Computed values

DFT-r2SCAN predicts that monoclinic Co4PtPdFe4Mn2 (C2/m) has an average distance from Pt to its 14 nearest neighbors of 2.749 Å and an average distance from Pd to its 14 nearest neighbors of 2.747 Å.